DFT results

Calculations on the interface of In0.6875Ga0.3125As0.25P0.75 with InxAl1−xAs (x = 0.875), (001) orientation, at the in-plane lattice constant of InP with HSE06 with spin–orbit coupling yield an electron barrier from the first layer into the second of -0.244 eV, a hole barrier from the first layer into the second of -0.288 eV, a theoretical first layer's gap of 1.131 eV and a theoretical second layer's gap of 0.600 eV.
With r2SCAN+rVV10, we obtain for Pm-3m Cu3Au(100) on Pnma Sb2S3(100) a shortest distance across of 2.26 Å and an interface dipole of -0.14 eV.
Calculations on a TiC contact to 4H-SiC(0001) with r2SCAN with HSE06 band edges (remark: this method failed its lab check) yield an electron barrier of 1.18 eV and a hole barrier of 1.95 eV.
With r2SCAN+rVV10, we obtain for Pmmn Cu3Sn(001) on I4/mmm TaNi2(001) a work of separation of 3.26 J/m², a shortest distance across of 2.35 Å and a contact potential of -0.56 eV.
With r2SCAN+rVV10, we obtain for I4/mmm PbF4(001) on P3121 BaZnO2(01-12) a work of separation of 1.74 J/m², a shortest distance across of 2.01 Å and an interface dipole of 3.31 eV.
Calculations on a NiAs contact to SiGe(001) with r2SCAN with HSE06 band edges (remark: this method failed its lab check) yield an electron barrier of 0.67 eV and a hole barrier of 0.36 eV.
Calculations on hexagonal GaN(11-20) on orthorhombic CaMnO3(010) with r2SCAN+rVV10 with HSE06 band edges yield a valence offset (film less substrate) of 0.59 eV and a conduction offset (film less substrate) of 1.87 eV.
With r2SCAN+rVV10, we obtain for P63/mmc Nb2GaC(0001) on P63/mmc Nb4AlC3(0001) a work of separation of 5.55 J/m², a shortest distance across of 3.08 Å and a contact potential of 0.16 eV.
With r2SCAN+rVV10, we obtain for tetragonal AgInSe2(101) on tetragonal AgInS2(101) (remark: not checked against measurements) a valence offset (film less substrate) of 0.26 eV and a conduction offset (film less substrate) of -0.19 eV.
With r2SCAN+rVV10, we obtain for cubic CeO2(111)/trigonal Nd2O2Se(0001) a work of separation of 2.45 J/m², a shortest distance across of 2.31 Å and an interface dipole of 0.57 eV.
Calculations on orthorhombic ZrO2(210)/hexagonal Co(10-10) with r2SCAN+rVV10 (remark: an idealized interface; this method failed its lab check) yield an inverse interface capacitance with frozen ions of 0.2 m²/F and an added equivalent oxide thickness with frozen ions of 0.1 Å.
Calculations on TiN(001) on LaAlO3(11−20) (rhombohedral perovskite structure) with r2SCAN+rVV10 with HSE06 band edges yield an electron barrier of 0.71 eV.
Calculations on crystalline HfMo deposited on a-Al2O3 with r2SCAN with HSE06 band edges (remark: a learned potential made the glass; doubtful) yield a hole barrier of 4.537 eV.
With r2SCAN+rVV10, we obtain for trigonal Sc2C(0001)/cubic SrTl(111) a work of separation of 1.97 J/m², a shortest distance across of 3.12 Å and a contact potential of 0.74 eV.
Calculations on Re(0001) in contact with W-terminated W2B(001) with r2SCAN+rVV10 yield a work of separation of 6.31 J/m², a work of adhesion (at most twice the metal's surface energy) of 6.31 J/m², a contact angle of 15 degrees and a spacing of 2.23 Å.
Calculations on hexagonal TaB2(0001)/orthorhombic LaGaO3(110) with r2SCAN+rVV10 yield a shortest distance across of 1.92 Å and an interface dipole of 1.45 eV.
Calculations on Cu(111) in contact with rutile-type SiO2(110) with r2SCAN+rVV10 yield a spacing of 1.99 Å.
Calculations on P6/mmm ThNi2(10-10) on F-43m NbFeSb(110) with r2SCAN+rVV10 (remark: this method failed a lab check: work of separation) yield a work of separation of 3.88 J/m².
Calculations on crystalline OsRu deposited on a-Al2O3, with 2 interfacial O atoms per nm² with r²SCAN (remark: a learned potential made the glass; this method failed its lab check) yield an effective work function of 5.138 eV.
Calculations on amorphous Sc0.8Nb0.2O1.7 on 4H-SiC with r2SCAN with hybrid band edges (remark: a learned potential made the glass; this method failed a lab check: barrier for electrons) yield an electron barrier of 0.154 eV.
Calculations on cubic AlAs(110) on cubic CdS(110) with r2SCAN+rVV10 with HSE06 band edges yield a valence offset (film less substrate) of 0.92 eV.
Calculations on MgS0.3125Se0.6875/AlAs0.5625Sb0.4375 on InP(110) with HSE06 with spin–orbit coupling (remark: this method failed a lab check: barrier for electrons) yield an electron barrier from the first layer into the second of 0.102 eV.
With r²SCAN, we obtain for largely disordered LuTi deposited on a-Al2O3, with 7 interfacial O atoms per nm² (remark: a learned potential made the glass; this method failed its lab check) an effective work function of 3.194 eV.
With r²SCAN, we obtain for Pt dissolved in Co (hcp) at 800 K a free energy of segregation to grain boundaries of -0.157 eV, a segregation energy at the deepest site of -0.281 eV and a volume added per dissolved atom of 5.925 Å³.